DFT results

formula & space group & system & theory & remark & result \\
\hline
BiCl$_4$Li & #12 & 2D form, 1L nanosheet & RPBE+D3 & - & ionization energy 7.38 eV \\
MoSi2-type Al$_2$Fe & #139 & (101) face, 14.0 Å thick film & GGA-PBEsol & doubtful & mean nearest-neighbour (NN) spacing 2.436 Å; slab thickness between the outermost nuclei 13.07 Å; minimum atomic pair distance r$_{min}$ 2.396 Å \\